DFT results

At the r2SCAN+SOC level, the (001) surface of Ba4PtP (space group C2/c) (12.7 Å film) (remark: doubtful: it includes the strain energy of another functional's geometry) shows a surface energy of 0.30 J/m². At the HSE06 hybrid DFT level, an Ag substitutional on Mg in rutile magnesium fluoride (space group P4_2/mnm) (on 1 of 8 sublattice sites) shows a calculated widest gap near the Fermi level of 4.146 eV, a calculated gap between filled and empty levels of 2.458 eV, a net spin moment of the cell of 1 μB and a largest spin moment on one atom of 0.688 μB. Experiment gives undoped MgF2 (P42/mnm) a band gap of 12.2 eV. At the HSE06 hybrid DFT level, the (111) surface of cubic Cl6 Rb2 Re1 (space group Fm-3m) (17.2-Å-thick slab) (remark: not the ground state) shows a net moment of 0.33 μB per atom. At the PET-OMat-S (machine-learned potential) level, monoclinic Ga1 Te5 Y6 (space group C2/m) shows a bulk modulus of 54 GPa. According to r2SCAN meta-GGA, Ti2Mo6Al (space group C2/m) has a volume of 15.7 Å³ per atom. At the DFT-LDA level, the (001) surface of CrGe2 (space group Pnma) (16.3 Å film) shows a net moment of 0.23 μB per atom. At the GGA-PBEsol level, Hf4TiN5 (space group I4/m) shows a volume of 11.1 Å³ per atom. At the r2SCAN meta-GGA level, rhombohedral As2 Ga3 In1 N2 (space group R3m) (remark: without LO-TO splitting) shows a top optical phonon of 620 cm⁻¹. According to optB88-vdW, Ga substituting for Cd in Sr2CdO3 (space group Imm2) (1 in 5) (remark: doubtful: it includes the strain energy of another functional's geometry) has a substitution energy of -0.04 eV. At the TPSSh level, breyite (CaSiO3) (space group P-1) shows a calculated widest gap near the Fermi level of 6.076 eV and a calculated gap between filled and empty levels of 6.076 eV. According to AM05, Ag2In3Sn3 (space group C222) (remark: doubtful: it includes the strain energy of another functional's geometry) has an energy of formation of 0.06 eV per atom. At the MS-B86bl level, a S substitutional on Te (3-fold site) in rhombohedral bismuth telluride (on 1 of 21 sublattice sites) shows a calculated widest gap near the Fermi level of 0.556 eV and a calculated gap between filled and empty levels of 0.556 eV. In experiments on undoped Bi2Te3 (tetradymite-type, R-3m), the band gap is 0.13 eV (300 K). At the vdW-DF2 level, the (110) surface of Sr3PbTe4 (space group P4/mmm) (9.8 Å film) shows an electron affinity of 3.50 eV. According to GGA-PBEsol, Sc substituting for Y in MgYCu2 (space group Fm-3m) (1 in 8) has a substitution energy of -0.03 eV. At the r2SCAN meta-GGA level, Ga substituting for Al (13-fold site) in Mn3Al9Si (space group P63/mmc) (1 in 18) shows a substitution energy of 0.33 eV. According to r2SCAN meta-GGA, the (110) surface of cubic Ag1 Ga1 In1 La1 (space group F-43m) (10.0-Å-thick slab) has a mean distance to the nearest neighbour of 2.982 Å, a distance between the film's outermost nuclei of 8.148 Å and a shortest distance between two atoms of 2.920 Å. According to GAM, Ni substituting for Fe in ScFeC2 (space group P4/nmm) (1 in 8) (remark: doubtful: it includes the strain energy of another functional's geometry) has a substitution energy of -0.54 eV. At the r2SCAN meta-GGA level, tetragonal Ir2 Mg1 Y3 (space group P4/mmm) shows a volume of 22.5 Å³ per atom. At the HLE17 level, a neutral P-on-Al antisite (next to 1 As and 3 P) in Ga3Al3P5As (space group P2) (24-atom cell) shows a largest spin moment on one atom of 0.012 μB. At the PET-OMat-S (machine-learned potential) level, the (101) surface of tetragonal Hf1 Si1 Ti1 (space group P4/nmm) (9.9-Å-thick slab) shows a surface energy of 2.27 J/m². At the HSE06 hybrid DFT level, a Sc substitutional on Ga (site 2 of 2) in monoclinic Ga4 O7 Sr1 (space group C2/c) (on 1 of 8 sublattice sites) shows a lattice constant a of 13.60 Å, a lattice constant b of 9.319 Å, a lattice constant c of 5.747 Å, a mean distance from the doped site to its 4 nearest neighbours of 1.959 Å and a change in volume per atom of 2.196 %. According to vdW-DF-cx, a neutral Ba vacancy in Ba2Pd4GaSb3 (space group P-4m2) (30-atom cell) has a density of states within about 0.4 eV of the Fermi level of 0.542 states/eV per atom. According to optB88-vdW, the (10-10) surface of trigonal Al2 Ir3 Mn1 (space group P-3m1) (3.7-Å-thick slab) (remark: doubtful: it includes the strain energy of another functional's geometry) has a surface energy of 2.69 J/m². At the r2SCAN meta-GGA level, a Lu substitutional on Sc (next to 2 Cu and 10 Si) in orthorhombic Cu1 Sc2 Si3 (space group Fmmm) (on 1 of 12 sublattice sites) shows a density of states within about 0.4 eV of the Fermi level of 0.324 states/eV per atom.